With r2SCAN+rVV10, we obtain for AlMe2Cl adsorbed on Mo(110), with half a layer of O in threefold hollows (2×1) (coverage 0.89 per nm², intact) (remark: at best metastable, as a reacted form is lower in r2SCAN+rVV10) a shortest bond from adsorbate Cl to surface Mo of 2.61 Å, a shortest bond from adsorbate Al to surface O of 1.83 Å and a largest change in Al-Cl bond length on adsorption of 0.321 Å.